## Sr2SbCl in P3m1, neutral Sb vacancy, 36-atom cell
GGA-PBEsol results
total magnetization of the cell: 0.999 μ_B
maximum site-projected spin moment: 0.018 μ_B